Computed values

1. Ta3Zr3Sb2 (Pmm2): PET-OMat-S (machine-learned potential) lowest optical phonon at the zone centre (negative if imaginary) 63.00 cm⁻¹
2. Mn₅Fe₅B₄Si₂ (Cm): PET-OMat-S (machine-learned potential) lowest optical phonon at the zone centre (negative if imaginary) 169.8 cm⁻¹